DFT results

Q: What does r2SCAN meta-GGA give for an Ag_Ti center in TiB2 in P6/mmm, #191 (remark: not checked against measurements; may not be converged with the cell's size)?
A: The solution energy (against bulk Ag and bulk Ti) is 6.97 eV.

Task: estimate the PBE0-D3(BJ)//ωB97X-D3(BJ) result for the reaction FeH(CO)2(g) + e⁻ → FeH(CO)⁺(g) + CO(g) + 2e⁻ (remark: not checked against measurements; a ground state's spin is unsure).
Answer: thermochemical threshold energy at 0 K 8.66 eV